Calculated properties

Calculations on La5YBi2Te4 (C2) with r2SCAN yield a mean interatomic distance between yttrium and its 6 nearest neighbouring atoms of 3.166 angstrom and a mean interatomic distance between lanthanum and its 6 nearest neighbouring atoms of 3.267 angstrom.
Calculations on Y3LuW4N12 (C2) with HSE06 yield a mean interatomic distance between yttrium and its 6 nearest neighbouring atoms of 2.403 angstrom and a mean interatomic distance between lutetium and its 6 nearest neighbouring atoms of 2.337 angstrom.